BaPbZr2O6 in Pmm2 / PBEsol / unit-cell edge length a: 4.171 Å / b lattice parameter: 8.333 Å / c-axis length: 4.203 Å / density: 7.081 g/cm3 / avg. NN distance rNN: 2.183 Å
ordered PbS0.6Te0.4 in I4/mmm, No. 139, +0.75% isotropic strain within the (110) plane / LDA / unit-cell edge length a: 4.332 Å / c-axis length: 30.47 Å / density: 8.058 g/cm3 / avg. NN distance rNN: 2.940 Å / min. Te–1NN distance: 3.063 Å / maximum first-shell bond length around tellurium: 3.288 Å
La4O4SSe in P2/m, No. 10, +3.6% isotropic strain within the (001) plane / PBEsol / unit-cell edge length a: 7.235 Å / b lattice parameter: 4.175 Å / c-axis length: 6.766 Å / density: 5.937 g/cm3 / avg. NN distance rNN: 2.522 Å / min. Se–1NN distance: 3.070 Å
gadolinium manganese germanide (GdMn2Ge2) in I4/mmm, No. 139 / PBE / unit-cell edge length a: 3.957 Å / c-axis length: 10.89 Å / density: 8.032 g/cm3 / avg. NN distance rNN: 2.562 Å; vs observed: a = 4.031, c = 10.9 Å (ThCr2Si2 type, powder, X-ray diffraction)
Cu2Al2Se3Te in C2 / PBE / unit-cell edge length a: 12.71 Å / b lattice parameter: 5.762 Å / c-axis length: 5.769 Å / density: 4.786 g/cm3 / avg. NN distance rNN: 2.458 Å / lattice angle β of the conventional cell: 116.3 deg
PbCdS2O6 in Pm, -0.75% biaxial strain in the (001) plane / PBEsol / unit-cell edge length a: 4.330 Å / b lattice parameter: 5.197 Å / c-axis length: 6.241 Å / density: 5.973 g/cm3 / avg. NN distance rNN: 1.733 Å / min. O–1NN distance: 1.535 Å
lead tin oxide (PbSnO2) in P4mm, No. 99 / rev-vdW-DF2 / unit-cell edge length a: 3.921 Å / c-axis length: 4.936 Å / density: 7.832 g/cm3 / avg. NN distance rNN: 2.259 Å
titanium niobium aluminum carbide (Ti3Nb3Al2C4) in P3m1, No. 156, -1% strain applied along the [11-20] axis / PBEsol / unit-cell edge length a: 3.071 Å / c-axis length: 18.70 Å / density: 5.734 g/cm3 / avg. NN distance rNN: 2.246 Å / min. C–1NN distance: 2.061 Å / maximum first-shell bond length around carbon: 2.202 Å
fcc Ni, +0.75% isotropic strain within the (111) plane / PBEsol / unit-cell edge length a: 3.473 Å / density: 9.305 g/cm3 / avg. NN distance rNN: 2.446 Å / min. Ni–1NN distance: 2.446 Å / maximum first-shell bond length around nickel: 2.466 Å / out-of-plane strain ε⊥ for the (111) orientation: -0.463 %; vs observed: unstrained Ni (Fm-3m): density = 8906 kg/m³ (293 K); unstrained Ni (cubic, Fm-3m): a = 3.52 Å (300 K)
In6PAs4Sb in Pm, -2% biaxial strain in the (001) plane / r2SCAN / unit-cell edge length a: 7.385 Å / b lattice parameter: 4.261 Å / c-axis length: 10.79 Å / density: 5.584 g/cm3 / avg. NN distance rNN: 2.608 Å / min. As–1NN distance: 2.590 Å
In3SbS2Se4 in Cm, +0.5% uniaxial strain along [100] / PBE+D3(BJ) / unit-cell edge length a: 6.941 Å / b lattice parameter: 3.912 Å / c-axis length: 18.54 Å / density: 5.583 g/cm3 / avg. NN distance rNN: 2.654 Å / min. In–1NN distance: 2.526 Å
indium aluminum nitride (In2AlN3) in P3m1, No. 156, +1% isotropic strain within the (0001) plane / PBE / unit-cell edge length a: 3.451 Å / c-axis length: 16.70 Å / density: 5.761 g/cm3 / avg. NN distance rNN: 2.042 Å / min. Al–1NN distance: 1.885 Å / maximum first-shell bond length around aluminum: 2.058 Å